Simulation summary

According to PBEsol, the band of the antisymmetric deformation of GeH3 bonded to Ge (2 modes per cell) at the reacting site after the step Ge2H6(g) → Ge2H5* + H* (at the two atoms of one dimer (bare Si and bare Ge)) on otherwise hydrogen-saturated 2×1 silicon (001) surface (2.4 nm² cell) (remark: not checked against measurements; the product may have lower forms) has a surface-normal component of the infrared intensity per cell of 12 km/mol.
At the PBEsol level, the band of the rock of CH2 bonded to C and N (mixed with the skeletal bend at CH2 bonded to two C; the 4th highest in wavenumber of 4 such; one mode per cell) at the reacting site after the step O-H* + SiMe3(NC4H8) → O-SiMe2(NC4H8)* + CH4 on α-cristobalite SiO2(101) with a single-silanol density of 4.9 nm⁻² (1.6 nm² cell) (remark: not checked against measurements; the product may have lower forms) shows a surface-normal component of the infrared intensity per cell of 3.3 km/mol.